Calculated properties

- gas-phase TS for protolytic formation of MoO2(PH2)Br from MoO2Br2 and PH3 with release of HBr, singlet reaction channel: ωB97X-D3(BJ) H···Br separation in the nascent bond 1.57 Å, H–Br Mayer bond order (forming bond) 0.64
- the transition state of the gas-phase protolysis TiBr3F + HF → TiBr2F2 + HBr, singlet path: ωB97X-D3(BJ) H···Br separation in the nascent bond 1.63 Å, H–Br Mayer bond order (forming bond) 0.56